First-principles data

## Tl2ZnBr4 (P212121)
r²SCAN+rVV10 results
density ρ: 5.84 g cm⁻³
formation energy with respect to competing phases: 10 meV per atom
cohesive energy: 2.75 eV atom⁻¹

## tetragonal Ag2 As1 S4 Tl1 (I-42m)
r²SCAN+rVV10 results
density ρ: 5.61 g cm⁻³
cohesive energy: 3.23 eV atom⁻¹